{"formula": "Hf3ZrO2Te2", "sg": "P3m1", "xc": "DFT (r2SCAN)", "enthalpy of formation [eV atom⁻¹]": -1.35}
{"formula": "TlAlPAs", "sg": "Pmm2", "xc": "rVV10", "remark": "doubtful: it includes the strain energy of another functional's geometry", "enthalpy of formation [eV atom⁻¹]": -0.12}
{"formula": "Mg2Hg3S4Se", "sg": "Imm2", "xc": "DFT (r2SCAN)", "enthalpy of formation [eV atom⁻¹]": -0.75}
{"formula": "B2 VRu", "xc": "rev-vdW-DF2", "enthalpy of formation [eV atom⁻¹]": -0.22}
{"formula": "HfRh2Cu", "sg": "P4/mmm", "xc": "RPA@r2SCAN", "enthalpy of formation [eV atom⁻¹]": -0.67}
{"formula": "Ba3Lu2S6", "sg": "I4/mmm", "xc": "MACE-MPA-0 (machine-learned potential)", "enthalpy of formation [eV atom⁻¹]": -2.05}
{"formula": "MgAg2TeSe4", "sg": "Imma", "case": "Imma order with 46% unlike pairs", "xc": "DFT (r2SCAN)", "enthalpy of formation [eV atom⁻¹]": -0.39}
{"formula": "Mo2CrTiN4", "sg": "P-3m1", "xc": "DFT (r2SCAN)", "enthalpy of formation [eV atom⁻¹]": -0.81}
{"formula": "Ni2CuIn", "sg": "Pmmn", "xc": "DFT-PBEsol", "enthalpy of formation [eV atom⁻¹]": -0.10}
{"formula": "Cs3TaS4", "sg": "I-42m", "xc": "hybrid DFT (HSE06)", "enthalpy of formation [eV atom⁻¹]": -1.32}
{"formula": "Zr3NbAl2C2", "sg": "P-3m1", "case": "P-3m1 ordered phase, 17% dissimilar pairs", "xc": "MACE-MPA-0 (machine-learned potential)", "enthalpy of formation [eV atom⁻¹]": -0.66}
{"formula": "Hf3Zr3PtCu", "sg": "R3", "xc": "optPBE-vdW", "enthalpy of formation [eV atom⁻¹]": -0.26}
{"formula": "Zr3GeN", "sg": "Cmcm", "xc": "r2SCAN+D3(BJ)", "enthalpy of formation [eV atom⁻¹]": -1.36}
{"formula": "Zr3In2", "sg": "R-3m", "xc": "r2SCAN-L", "remark": "doubtful: it includes the strain energy of another functional's geometry", "enthalpy of formation [eV atom⁻¹]": -0.23}
{"formula": "Ga7N2P2As3", "sg": "Cm", "xc": "hybrid DFT (HSE06)", "enthalpy of formation [eV atom⁻¹]": -0.31}
{"formula": "NaMn3O6", "sg": "C2/m", "xc": "DFT (r2SCAN)", "enthalpy of formation [eV atom⁻¹]": -2.05}